* BeCsAsO4 [Pna21]: r2SCAN meta-GGA max. phonon frequency 1031 cm⁻¹, frequency of the highest longitudinal optical (LO) mode at the Γ point 1031 cm⁻¹, mean vibrational frequency 413 cm⁻¹, Debye temp. (from avg. phonon frequency) 792 K, width of the largest phonon bandgap 146 cm⁻¹, vibrational energy at 0 K 76.8 meV per atom
* Ga3Na4Ge3O12Br sodalite: r2SCAN meta-GGA max. phonon frequency 882 cm⁻¹, mean vibrational frequency 355 cm⁻¹, Debye temp. (from avg. phonon frequency) 681 K, width of the largest phonon bandgap 179 cm⁻¹, vibrational energy at 0 K 66.1 meV per atom, gravimetric heat capacity at constant volume (298 K) 0.553 J/(g K)
* MgEuH4 [Cmc21]: r2SCAN meta-GGA max. phonon frequency 1463 cm⁻¹, frequency of the highest longitudinal optical (LO) mode at the Γ point 1430 cm⁻¹, mean vibrational frequency 670 cm⁻¹, Debye temp. (from avg. phonon frequency) 1285 K, width of the largest phonon bandgap 82 cm⁻¹, vibrational energy at 0 K 124.6 meV per atom
* KAsO2 (potassium arsenite) [Pbcm]: r2SCAN meta-GGA max. phonon frequency 860 cm⁻¹, frequency of the highest longitudinal optical (LO) mode at the Γ point 860 cm⁻¹, mean vibrational frequency 290 cm⁻¹, Debye temp. (from avg. phonon frequency) 556 K, width of the largest phonon bandgap 109 cm⁻¹, vibrational energy at 0 K 53.9 meV per atom
* Zn2VO4 [Imma]: r2SCAN+U max. phonon frequency 736 cm⁻¹, frequency of the highest longitudinal optical (LO) mode at the Γ point 736 cm⁻¹, mean vibrational frequency 344 cm⁻¹, Debye temp. (from avg. phonon frequency) 659 K, width of the largest phonon bandgap 0 cm⁻¹, vibrational energy at 0 K 63.9 meV per atom
* EuCa3Br8 [R-3m]: r2SCAN+rVV10 max. phonon frequency 247 cm⁻¹, mean vibrational frequency 116 cm⁻¹, Debye temp. (from avg. phonon frequency) 223 K, width of the largest phonon bandgap 0 cm⁻¹, vibrational energy at 0 K 21.6 meV per atom, gravimetric heat capacity at constant volume (298 K) 0.318 J/(g K)
* Bi7O5F11 [C2]: r2SCAN meta-GGA max. phonon frequency 617 cm⁻¹, frequency of the highest longitudinal optical (LO) mode at the Γ point 617 cm⁻¹, mean vibrational frequency 227 cm⁻¹, Debye temp. (from avg. phonon frequency) 435 K, width of the largest phonon bandgap 24 cm⁻¹, vibrational energy at 0 K 42.2 meV per atom
* CuHgSeCl [Pbam]: r2SCAN meta-GGA max. phonon frequency 279 cm⁻¹, frequency of the highest longitudinal optical (LO) mode at the Γ point 279 cm⁻¹, mean vibrational frequency 122 cm⁻¹, Debye temp. (from avg. phonon frequency) 234 K, width of the largest phonon bandgap 17 cm⁻¹, vibrational energy at 0 K 22.7 meV per atom